Calculated properties

[hybrid DFT (HSE06)] Hf2MoPd intermetallic [Fm-3m, No. 225], (110) face, thickness t = 6.9 Å: work function = 4.2 eV